Simulation summary

* Al1 Mn2 Nb1 (Fm-3m, no. 225): r2SCAN net magnetization 1.02 μB per atom
* Fe2 Mn1 (P-3m1, no. 164), (0001) plane strained biaxially by -1%: r2SCAN net magnetization 1.89 μB per atom
* nickel: WC net magnetization 0.63 μB per atom; vs experimental value: saturation moment per atom 0.62 μB (fcc)
* layered lithium nickel oxide (R-3m, no. 166), (0001) plane strained biaxially by -1.5%: PBE net magnetization 0.25 μB per atom
* Mo1 Nb2 O8 Zr1 (Pmm2, no. 25), +3% axial strain in the [010] direction: PBEsol (remark: doubtful: the cells may be in different spin or electronic states, so their differences needn't come from the stated change) net magnetization 0.15 μB per atom
* copper(II) fluoride, 2D form: rSCAN net magnetization 0.33 μB per atom
* CoMn2O5 (Amm2): r2SCAN net magnetization 0.75 μB per atom
* Fe2 Pd1 Pt1 (Cmmm, no. 65), with the lattice vectors of Fe<sub>2</sub>PtNi: PBEsol net magnetization 1.54 μB per atom
* Mn3PtCu2Sb3 (P3m1): PBEsol net magnetization 1.43 μB per atom
* As1 Bi1 Fe2 O6 (R3, no. 146), ferromagnetic: PBEsol net magnetization 0.60 μB per atom
* Br2 Cu2 O1 (Pmmm, no. 47): rev-vdW-DF2 net magnetization 0.21 μB per atom
* Co1 Cu1 H4 O4 (P-1, no. 2): r2SCAN+rVV10 net magnetization 0.40 μB per atom